Calculated properties

interface-adjacent O vacancy for o-HfO2(100) on a-SiO2, site in the amorphous SiO2 film, 1.9 Å off interface 1, CN = 2 (Si) by HSE (remark: one site in one model; the defect moves or rebonds away from this site; not converged with the cell's size; this method missed its lab check) => CTL (+2/0) relative to the o-HfO2 VBM 2.31 eV, ε(+2/0) below the CBM of orthorhombic HfO2 3.72 eV, defect level (+2/0) above EV of a-SiO2 2.84 eV, conduction band minimum of amorphous SiO2 minus the (+2/0) charge transition level 4.63 eV